Computed values

Q: What does rMS-RPBEl give for orthorhombic AgCuO2 in Pmna, No. 53 (remark: doubtful: it includes the strain energy of another functional's geometry)?
A: The ΔE (vs. Pmmm phase) is 23.90 meV/atom.